First-principles data

Task: estimate the PBEsol result for AuCu5 in #59.
Answer: volume 12.5 Å³/atom